[r2SCAN+rVV10] one Sb atom on suspended single-layer h-BN with a double vacancy (remark: not checked against measurements; leaving the opening costs more): through-plane migration barrier across the sheet from the landing site = 1.47 eV
[ωB97M-V//ωB97X-D3(BJ)] Ti(OH)₃⁻ formation by gas-phase elimination of atomic F from TiF(OH)₃⁻ (remark: not checked against measurements): energy change on dissociation at 0 K = 6.22 eV